Calculated properties

We ran r²SCAN on Ca₃Mg₄Si₄ (Immm, no. 71) and found that its shear elastic modulus is 44.1 GPa, its E-modulus is 105 GPa, its Poisson ratio is 0.19, its density ρ is 2.27 g/cm^3, its incompressibility K is 55.2 GPa and its elastic anisotropy (universal index) is 0.32.